The point defect Co_i in zinc blende InSb was studied in r²SCAN+rVV10, where its distance from the Co atom to its nearest neighbour, Sb (charge +1) equals 2.64 Å.